zinc-blende BN, H in an interstitial position, charge 0, spin 1/2, about C3v symmetry, nucleus: B with 4 N at 1.56 to 1.58 Å, 2.59 Å from the atom with the most spin, mean of 6 alike; r2SCAN on HSE06 geometries (remark: in a test radical the isotropic part was over 25% off the all-electron value); isotropic ¹¹B hyperfine coupling a 5.21 MHz; axial ¹¹B hyperfine coupling b (A∥ = a + 2b) 0.97 MHz